Computed values

BaV10O15 in #64 by r2SCAN+U -> rms atomic displacement of barium per Cartesian direction at 298 K 0.094 Å, rms atomic displacement of vanadium per Cartesian direction at 298 K 0.059 Å, rms atomic displacement of oxygen per Cartesian direction at 298 K 0.068 Å
MgCl2·2H2O in C2/m by r2SCAN+rVV10 -> rms atomic displacement of magnesium per Cartesian direction at 298 K 0.124 Å, rms atomic displacement of oxygen per Cartesian direction at 298 K 0.165 Å, rms atomic displacement of hydrogen per Cartesian direction at 298 K 0.211 Å, rms atomic displacement of chlorine per Cartesian direction at 298 K 0.135 Å
Rb2AgBrF8 in #71 by r2SCAN meta-GGA -> rms atomic displacement of rubidium per Cartesian direction at 298 K 0.152 Å, rms atomic displacement of silver per Cartesian direction at 298 K 0.126 Å, rms atomic displacement of bromine per Cartesian direction at 298 K 0.124 Å, rms atomic displacement of fluorine per Cartesian direction at 298 K 0.175 Å
Ag3(AsO4)2 in #14 by r2SCAN meta-GGA -> rms atomic displacement of silver per Cartesian direction at 298 K 0.117 Å, rms atomic displacement of arsenic per Cartesian direction at 298 K 0.095 Å, rms atomic displacement of oxygen per Cartesian direction at 298 K 0.121 Å
Ca2Pt2Ge in C2/c by r2SCAN meta-GGA -> rms atomic displacement of calcium per Cartesian direction at 298 K 0.100 Å, rms atomic displacement of platinum per Cartesian direction at 298 K 0.086 Å, rms atomic displacement of germanium per Cartesian direction at 298 K 0.092 Å
Ti4Co7Ge6 in Im-3m by r2SCAN meta-GGA -> rms atomic displacement of titanium per Cartesian direction at 298 K 0.082 Å, rms atomic displacement of cobalt per Cartesian direction at 298 K 0.066 Å, rms atomic displacement of germanium per Cartesian direction at 298 K 0.066 Å
D03 TaW3 by r2SCAN meta-GGA -> rms atomic displacement of tantalum per Cartesian direction at 298 K 0.047 Å, rms atomic displacement of tungsten per Cartesian direction at 298 K 0.047 Å
CrN2 in #187 by r2SCAN meta-GGA -> rms atomic displacement of chromium per Cartesian direction at 298 K 0.039 Å, rms atomic displacement of nitrogen per Cartesian direction at 298 K 0.051 Å
Ca3AsP in #14 by r2SCAN+rVV10 -> rms atomic displacement of calcium per Cartesian direction at 298 K 0.106 Å, rms atomic displacement of arsenic per Cartesian direction at 298 K 0.098 Å, rms atomic displacement of phosphorus per Cartesian direction at 298 K 0.096 Å
Tm2Mn2O7 in Fd-3m by r2SCAN+U -> rms atomic displacement of thulium per Cartesian direction at 298 K 0.072 Å, rms atomic displacement of manganese per Cartesian direction at 298 K 0.050 Å, rms atomic displacement of oxygen per Cartesian direction at 298 K 0.067 Å
BiAlRhO6 in #163 by r2SCAN meta-GGA -> rms atomic displacement of bismuth per Cartesian direction at 298 K 0.057 Å, rms atomic displacement of aluminum per Cartesian direction at 298 K 0.064 Å, rms atomic displacement of rhodium per Cartesian direction at 298 K 0.051 Å, rms atomic displacement of oxygen per Cartesian direction at 298 K 0.074 Å
LiMnO(AsO4) in #2 by r2SCAN+U -> rms atomic displacement of lithium per Cartesian direction at 298 K 0.131 Å, rms atomic displacement of manganese per Cartesian direction at 298 K 0.058 Å, rms atomic displacement of arsenic per Cartesian direction at 298 K 0.060 Å, rms atomic displacement of oxygen per Cartesian direction at 298 K 0.081 Å
NdCrS3 in Pnma by r2SCAN meta-GGA -> rms atomic displacement of neodymium per Cartesian direction at 298 K 0.078 Å, rms atomic displacement of chromium per Cartesian direction at 298 K 0.072 Å, rms atomic displacement of sulfur per Cartesian direction at 298 K 0.077 Å
Sr3NiIrO6 in #167 by r2SCAN+U -> rms atomic displacement of strontium per Cartesian direction at 298 K 0.077 Å, rms atomic displacement of nickel per Cartesian direction at 298 K 0.095 Å, rms atomic displacement of iridium per Cartesian direction at 298 K 0.056 Å, rms atomic displacement of oxygen per Cartesian direction at 298 K 0.087 Å
hexagonal LaBr3 in P63/m by r2SCAN+rVV10 -> rms atomic displacement of lanthanum per Cartesian direction at 298 K 0.104 Å, rms atomic displacement of bromine per Cartesian direction at 298 K 0.115 Å
Ba2ZnO3 in #15 by r2SCAN meta-GGA -> rms atomic displacement of barium per Cartesian direction at 298 K 0.092 Å, rms atomic displacement of zinc per Cartesian direction at 298 K 0.083 Å, rms atomic displacement of oxygen per Cartesian direction at 298 K 0.105 Å
MgBeSe2 in I-42d by r2SCAN meta-GGA -> rms atomic displacement of magnesium per Cartesian direction at 298 K 0.108 Å, rms atomic displacement of beryllium per Cartesian direction at 298 K 0.103 Å, rms atomic displacement of selenium per Cartesian direction at 298 K 0.092 Å
λ-WFe2 by r2SCAN meta-GGA -> rms atomic displacement of tungsten per Cartesian direction at 298 K 0.060 Å, rms atomic displacement of iron per Cartesian direction at 298 K 0.058 Å
MoSI in #216 by r2SCAN meta-GGA -> rms atomic displacement of molybdenum per Cartesian direction at 298 K 0.073 Å, rms atomic displacement of sulfur per Cartesian direction at 298 K 0.086 Å, rms atomic displacement of iodine per Cartesian direction at 298 K 0.086 Å
MnTi2SbO8 in #65 by r2SCAN+U -> rms atomic displacement of manganese per Cartesian direction at 298 K 0.060 Å, rms atomic displacement of titanium per Cartesian direction at 298 K 0.069 Å, rms atomic displacement of antimony per Cartesian direction at 298 K 0.054 Å, rms atomic displacement of oxygen per Cartesian direction at 298 K 0.075 Å
spinel CuInSnS4 in #74 by r2SCAN meta-GGA -> rms atomic displacement of copper per Cartesian direction at 298 K 0.121 Å, rms atomic displacement of indium per Cartesian direction at 298 K 0.097 Å, rms atomic displacement of tin per Cartesian direction at 298 K 0.089 Å, rms atomic displacement of sulfur per Cartesian direction at 298 K 0.087 Å
SnF4 in #88 by r2SCAN meta-GGA -> rms atomic displacement of tin per Cartesian direction at 298 K 0.081 Å, rms atomic displacement of fluorine per Cartesian direction at 298 K 0.100 Å
Y3C in #71 by r2SCAN+rVV10 -> rms atomic displacement of yttrium per Cartesian direction at 298 K 0.088 Å, rms atomic displacement of carbon per Cartesian direction at 298 K 0.092 Å
Sr5Co2N4 in #130 by r2SCAN meta-GGA -> rms atomic displacement of strontium per Cartesian direction at 298 K 0.094 Å, rms atomic displacement of cobalt per Cartesian direction at 298 K 0.090 Å, rms atomic displacement of nitrogen per Cartesian direction at 298 K 0.107 Å
ordered Cd0.25Zn0.75Se in #38 by r2SCAN+rVV10 -> rms atomic displacement of cadmium per Cartesian direction at 298 K 0.132 Å, rms atomic displacement of zinc per Cartesian direction at 298 K 0.119 Å, rms atomic displacement of selenium per Cartesian direction at 298 K 0.106 Å
monoclinic KYW2O8 by r2SCAN meta-GGA -> rms atomic displacement of potassium per Cartesian direction at 298 K 0.122 Å, rms atomic displacement of yttrium per Cartesian direction at 298 K 0.071 Å, rms atomic displacement of tungsten per Cartesian direction at 298 K 0.064 Å, rms atomic displacement of oxygen per Cartesian direction at 298 K 0.090 Å
GaCrV3Se8 in #160 by r2SCAN meta-GGA -> rms atomic displacement of gallium per Cartesian direction at 298 K 0.086 Å, rms atomic displacement of chromium per Cartesian direction at 298 K 0.086 Å, rms atomic displacement of vanadium per Cartesian direction at 298 K 0.089 Å, rms atomic displacement of selenium per Cartesian direction at 298 K 0.087 Å
CoTeO4 in P2/m by r2SCAN+U+rVV10 -> rms atomic displacement of cobalt per Cartesian direction at 298 K 0.098 Å, rms atomic displacement of tellurium per Cartesian direction at 298 K 0.077 Å, rms atomic displacement of oxygen per Cartesian direction at 298 K 0.091 Å
Y2B3C2 in Cmmm by r2SCAN meta-GGA -> rms atomic displacement of yttrium per Cartesian direction at 298 K 0.064 Å, rms atomic displacement of boron per Cartesian direction at 298 K 0.076 Å, rms atomic displacement of carbon per Cartesian direction at 298 K 0.071 Å
Ag4MnGe2S7 in #9 by r2SCAN meta-GGA -> rms atomic displacement of silver per Cartesian direction at 298 K 0.192 Å, rms atomic displacement of manganese per Cartesian direction at 298 K 0.136 Å, rms atomic displacement of germanium per Cartesian direction at 298 K 0.110 Å, rms atomic displacement of sulfur per Cartesian direction at 298 K 0.131 Å
Ba2Ca2As2O in #139 by r2SCAN+rVV10 -> rms atomic displacement of barium per Cartesian direction at 298 K 0.099 Å, rms atomic displacement of calcium per Cartesian direction at 298 K 0.094 Å, rms atomic displacement of arsenic per Cartesian direction at 298 K 0.092 Å, rms atomic displacement of oxygen per Cartesian direction at 298 K 0.092 Å
K2PdF6 in P-3m1 by r2SCAN meta-GGA -> rms atomic displacement of potassium per Cartesian direction at 298 K 0.138 Å, rms atomic displacement of palladium per Cartesian direction at 298 K 0.103 Å, rms atomic displacement of fluorine per Cartesian direction at 298 K 0.142 Å